DFT results

At the DFT (r2SCAN) level, In4MgCa5 in P4/mmm, no. 123 shows an incompressibility of 35 GPa.
According to DFT (r2SCAN), K2PbSe2O8 in R-3m, no. 166 has a bandgap (r2SCAN, SOC not included) of 4.32 eV.
According to DFT (r2SCAN), Au3Pd4Ta in C2/m, no. 12 has a CIE L* of 81, a colour parameter a* of 0.00, a b* of -4 and a C* of 4.
According to r2SCAN+rVV10 shifted to the HSE06 gap, caoxite (CaC2O4·3H2O) has a n(0) of 1.54, an electronic part of the relative permittivity (εel) of 2.38, a real part of the complex refractive index at 589 nm of 1.56, a Δn (long-wavelength limit) of 0.073, a birefringence (λ = 589 nm) of 0.078 and a constringence of 58.
According to DFT (r2SCAN), VTi5C6 in C2/m, no. 12 has a volume-specific absorption cross-section σ_abs/V of a small sphere in H₂O (400–700 nm) of 10 μm²/μm³ and a volume-specific absorption cross-section σ_abs/V of a small sphere in H₂O (700–1350 nm) of 5.1 μm²/μm³.
At the DFT (r2SCAN) level, LuAc2SbO7 in Imma shows an E_hull of 0.0 meV per atom, an E_coh per atom of 6.23 eV atom⁻¹, a density of 8.56 g/cm3 and a heat of formation with spin-orbit effects included of -3.151 eV atom⁻¹.
According to DFT (r2SCAN), Hf2B3 in Cmcm has a ρ × λ (worst axis) of 22.6 ×10⁻¹⁶ Ω m².
According to DFT (r2SCAN), ivsite (Na3HS2O8) has a slope of Eg versus pressure of 124 meV/GPa, a theoretical ∂Eg/∂(ln V) of -4.74 eV, a theoretical direct-gap volume deformation potential aV of -4.71 eV and a bulk modulus of elasticity of 38.3 GPa.
At the r2SCAN+rVV10 level, MgTlSbI6 in P312, no. 149 shows a magnitude of the I quadrupole coupling constant of 543 MHz and a highest zero-field quadrupole resonance frequency of the I nuclei of 145 MHz.
At the r2SCAN+U shifted to the HSE06 gap level, Mn3CoMgO8 in R-3m, no. 166 shows a theoretical absorption onset relative to the band gap of 0.04 eV, a direct optical absorption onset E_onset at 10 μm⁻¹ of 3.73 eV, an α_direct at λ = 589 nm of 0.00 per μm and a maximum theoretical PV efficiency for a 0.5-micrometer-thick absorber (direct absorption only) of 9.3 %.
According to r2SCAN+rVV10, PuTl3Br8 in C222, no. 21 has a shortest Pu–Br bond length of 2.77 angstrom and a shortest Tl–Br bond length of 2.89 angstrom.
At the r2SCAN + SOC level, AlRbCl4 in Pnma, no. 62 shows a bandgap (r2SCAN, SOC included) of 6.21 eV.